aminated m-HfO2(001) surface with bridging NH2 and bridging OH coverages of 3.8 and 3.8 nm⁻², respectively, Cl atom (bonded to Hf of the surface; accepting an H bond from N, accepting an H bond from O) of reacted HCl (split into Cl (on Hf) and H (on O)), surface concentration Γ = 0.95 nm⁻² | r2SCAN on r2SCAN+rVV10 geometries (remark: the surface is metastable, as it has a lower form; other products may be lower) | Bader charge of Cl (ground state): -0.74 e | Bader charge of Cl (with the core hole, counting its charge): 0.03 e | adsorbate's gain of Bader electrons with the core hole (which overstates the charge transfer): 0.23
amorphous HfO2 sandwiched between Ti3AlC(001) electrodes, added Cl atom (bonded to 1 Al at 2.24 Å and 2 Hf at 2.59 to 2.63 Å; 1.9 Å into the amorphous HfO2 from the electrode's outer plane) at Cl on O's site (1.9 Å into the amorphous HfO2 from the electrode's outer plane) in a stack | r2SCAN (remark: one small model of the interface; the stack's own moments are left out) | Bader charge of Cl (ground state): -0.90 e | gain of electrons on the atom with a core hole (in the bands within about 1 eV of the Fermi level): 0.00
hydroxylated bixbyite Y2O3(111) surface with 3.1 bridging OH groups per nm², Cl atom (bonded to 3 Y of the surface) of reacted SiMe3Cl (split into C3H9Si (on O) and Cl (on Y)), surface concentration Γ = 0.52 nm⁻² | r2SCAN on r2SCAN+rVV10 geometries (remark: other products may be lower) | Bader charge of Cl (ground state): -0.82 e | Bader charge of Cl (with the core hole, counting its charge): -0.02 e | adsorbate's gain of Bader electrons with the core hole (which overstates the charge transfer): 0.17
Ga2O3(010) (β phase) after fluorination, 2.9 terminal and 8.7 bridging F atoms per nm², Cl atom (bonded to 2 Ga of the surface) of reacted SiMe3Cl (split into C3H9Si (on F) and Cl (on Ga)), surface concentration Γ = 0.73 nm⁻² | r2SCAN on r2SCAN+rVV10 geometries (remark: the surface is metastable, as it has a lower form; other products may be lower) | Bader charge of Cl (ground state): -0.53 e | Bader charge of Cl (with the core hole, counting its charge): 0.11 e | adsorbate's gain of Bader electrons with the core hole (which overstates the charge transfer): 0.34
bare MgO(100), Cl atom (in Cl3Si; bonded to Si, and to Mg of the surface; Cl-Si 2.19 Å, Cl-surface Mg 2.67 Å; one of 2 alike) of the adsorbed product of the step Si2Cl6 → SiCl3* + SiCl3* (SiCl3 = trichlorosilyl), coverage 0.71 per nm² | r2SCAN on r2SCAN+rVV10 geometries (remark: the product may have lower forms) | Bader charge of Cl (ground state): -0.80 e | Bader charge of Cl (with the core hole, counting its charge): -0.05 e | adsorbate's gain of Bader electrons with the core hole (which overstates the charge transfer): 0.12
bare bixbyite In2O3(111), Cl atom (bonded to Mo, and to In of the surface) of intact adsorbed MoO2Cl2, coverage 0.56 per nm² | r2SCAN on r2SCAN+rVV10 geometries (remark: at best metastable, as a reacted form is lower) | Bader charge of Cl (ground state): -0.61 e | Bader charge of Cl (with the core hole, counting its charge): 0.04 e | adsorbate's gain of Bader electrons with the core hole (which overstates the charge transfer): 0.23
amorphous SiO2 with a surface OH density of 4.1 nm⁻², Cl atom (in Cl2Sn; bonded to Sn; one of 2 alike) of the adsorbed product of the step O-H* + O-SnCl3* → (O)2SnCl2* + HCl (earlier: SnCl4 binds at O-H and loses Cl as HCl), surface concentration Γ = 0.69 nm⁻² | r2SCAN on r2SCAN+rVV10 geometries (remark: one small patch, and a learned potential made the glass; the surface is metastable, as it has a lower form; the product may have lower forms) | Bader charge of Cl (ground state): -0.49 e | Bader charge of Cl (with the core hole, counting its charge): 0.15 e | adsorbate's gain of Bader electrons with the core hole (which overstates the charge transfer): 0.21
Cu2O (dicopper oxide) (Pn-3m), Cl–N defect pair (Cl_O–N_O), charge 0, atom: Cl with 4 Cu at 2.14 to 2.80 Å, part of the defect | r2SCAN | Bader charge of Cl (ground state): -0.54 e
adsorbate-free Ir(111), Cl atom (in Cl4Mo; bonded to Mo, and to Ir of the surface; one of 3 alike) of the adsorbed product of the step MoCl5 → MoCl4* + Cl*, surface concentration Γ = 0.98 nm⁻² | r2SCAN on r2SCAN+rVV10 geometries (remark: the product may have lower forms) | Bader charge of Cl (ground state): -0.45 e | Bader charge of Cl (with the core hole, counting its charge): 0.01 e | adsorbate's gain of Bader electrons with the core hole (which overstates the charge transfer): 0.71 | range of the initial-state Cl 2p3/2 shifts over the like atoms (highest less lowest): 0.23 eV
Si0.5Ge0.5(100)(2×1) surface with one chlorine atom bonded to each end of every dimer, surface Cl atom (bonded to Si of the adsorbate; 2.3 Å above the adsorbate-free surface's top heavy atom) beside reacted SiH3(NiPr2) (split into C6H16ClNSi (with Cl from the slab, with no bond to the surface) and H (on Ge)), surface concentration Γ = 0.82 nm⁻² | r2SCAN on r2SCAN+rVV10 geometries (remark: one random arrangement of the alloy; other products may be lower) | Bader charge of Cl (ground state): -0.78 e | Bader charge of Cl (with the core hole, counting its charge): -0.01 e
surface-hydroxylated anatase TiO2(001) (4.7 OH_t/nm²), Cl atom (bonded to Zr) of intact adsorbed ZrCl4, surface concentration Γ = 0.78 nm⁻² | r2SCAN on r2SCAN+rVV10 geometries (remark: the real surface's full reconstruction is left out) | Bader charge of Cl (ground state): -0.61 e | Bader charge of Cl (with the core hole, counting its charge): 0.08 e | adsorbate's gain of Bader electrons with the core hole (which overstates the charge transfer): 0.30
hydroxylated wurtzite ZnO(10-10), with 3.0 terminal OH, 3.0 bridging OH and 3.0 H2O per nm², Cl atom (bonded to Zn of the surface; accepting 2 H bonds from O) of reacted SiMe3Cl (split into C3H10OSi (with OH from the slab, with no bond to the surface) and Cl (on Zn)), coverage 0.75 per nm² | r2SCAN on r2SCAN+rVV10 geometries (remark: other products may be lower) | Bader charge of Cl (ground state): -0.68 e | Bader charge of Cl (with the core hole, counting its charge): 0.04 e | adsorbate's gain of Bader electrons with the core hole (which overstates the charge transfer): 0.23
bare diamond(100) with an (2×1) reconstruction of symmetric dimers, Cl atom (bonded to Hf, and to C of the surface) of intact adsorbed HfCl4, surface concentration Γ = 0.99 nm⁻² | r2SCAN on r2SCAN+rVV10 geometries (remark: a lower magnetic state wasn't used) | Bader charge of Cl (ground state): -0.30 e | Bader charge of Cl (with the core hole, counting its charge): 0.18 e | adsorbate's gain of Bader electrons with the core hole (which overstates the charge transfer): 0.39
ZrB2 (P6/mmm), Cl trapped at a vacancy of B, Cl next to 3 B and 6 Zr | r2SCAN | Bader charge of Cl: -1.03 e | Bader volume of Cl: 14.4 Å³
a-Si2N2O carrying 1.7 NH2, 3.4 OH and 3.4 NH groups per square nanometre, Cl atom (bonded to Al; accepting an H bond from N; one of 3 alike) of intact adsorbed AlCl3, surface concentration Γ = 0.85 nm⁻² | r2SCAN on r2SCAN+rVV10 geometries (remark: one small patch, and a learned potential made the glass; the surface is metastable, as it has a lower form; a bond of the surface opens) | Bader charge of Cl (ground state): -0.81 e | Bader charge of Cl (with the core hole, counting its charge): 0.03 e | adsorbate's gain of Bader electrons with the core hole (which overstates the charge transfer): 0.09 | range of the initial-state Cl 2p3/2 shifts over the like atoms (highest less lowest): 0.33 eV
bare zinc-blende ZnS(110), Cl atom (bonded to Si, and to Zn of the surface) of intact adsorbed SiMe3Cl, coverage 0.82 per nm² | r2SCAN on r2SCAN+rVV10 geometries | Bader charge of Cl (ground state): -0.75 e | Bader charge of Cl (with the core hole, counting its charge): -0.03 e | adsorbate's gain of Bader electrons with the core hole (which overstates the charge transfer): 0.14